First-principles data

amorphous InGaZnO4 of low density (5.53 g/cm³), O atom (bonded to 1 In, 1 Ga and 1 Zn at 1.83 to 2.13 Å), defect-free, quenched sample 2 by HSE06 on r²SCAN geometries (remark: such values missed their lab check; a learned potential made the glass) → quadrupole coupling C_Q of ¹⁷O 5.01 MHz